Formula	Symmetry	Case	Method	Result
Ga$_{2}$LaTi$_{2}$	I4/mmm	fixed LaSc$_{2}$Ga$_{2}$ cell	DFT-HSE06	density of states within about 0.2 eV of the Fermi energy 0.693 states/eV per atom; electron spin polarization in an energy window around E$_{F}$ 7.64 %; largest single-site spin moment (m$_{max}$) 1.248 Bohr magnetons
H$_{2}$PdRb$_{2}$	I4/mmm	-	DFT-PBEsol	lowest zone-center optical phonon frequency (negative if imaginary) 45.78 cm^-1